Computed values

According to G₀W₀@PBEsol, ZnNi2Mn3 (P-3m1) has an electron lifetime at 2 eV (G0W0 on PBEsol) of 2.6 fs, an inelastic mean free path λ for electrons at 2 eV from one-shot GW with a PBEsol starting point of 0.8 nm, an inelastic mean free path λ for electrons at 5 eV from one-shot GW with a PBEsol starting point of 1.0 nm, an inelastic lifetime τ of 2 eV holes from PBEsol-based G0W0 of 3.5 fs, a hole λ_inel (2 eV, G₀W₀ on PBEsol) of 0.4 nm and a λ_maj/λ_min for 2 eV electrons (G0W0/PBEsol) of 22.6.

According to G₀W₀@PBEsol, Pd3NiFe8 (P4/mmm) (start: PBEsol) has an electron lifetime at 2 eV (G0W0 on PBEsol) of 2.1 fs, an inelastic mean free path λ for electrons at 2 eV from one-shot GW with a PBEsol starting point of 0.8 nm, an inelastic lifetime τ of 2 eV holes from PBEsol-based G0W0 of 2.4 fs, a hole λ_inel (2 eV, G₀W₀ on PBEsol) of 0.5 nm, an inelastic mean free path λ for electrons at 5 eV from one-shot GW with a PBEsol starting point of 1.1 nm and a λ_maj/λ_min for 2 eV electrons (G0W0/PBEsol) of 30.8.

According to G₀W₀@PBEsol, TaTiS4 (P2/m) (start: PBEsol) has an electron lifetime at 2 eV (G0W0 on PBEsol) of 2.0 fs, an inelastic mean free path λ for electrons at 2 eV from one-shot GW with a PBEsol starting point of 0.3 nm, an inelastic lifetime τ of 2 eV holes from PBEsol-based G0W0 of 6.3 fs, a hole λ_inel (2 eV, G₀W₀ on PBEsol) of 2.9 nm and an inelastic mean free path λ for electrons at 5 eV from one-shot GW with a PBEsol starting point of 0.7 nm.

At the G₀W₀@PBEsol level, Fe2Pd (Cmcm) (start: PBEsol) shows an electron lifetime at 2 eV (G0W0 on PBEsol) of 1.9 fs, an inelastic mean free path λ for electrons at 2 eV from one-shot GW with a PBEsol starting point of 0.8 nm, an inelastic lifetime τ of 2 eV holes from PBEsol-based G0W0 of 2.9 fs, a hole λ_inel (2 eV, G₀W₀ on PBEsol) of 0.5 nm, an inelastic mean free path λ for electrons at 5 eV from one-shot GW with a PBEsol starting point of 1.2 nm and a λ_maj/λ_min for 2 eV electrons (G0W0/PBEsol) of 29.6.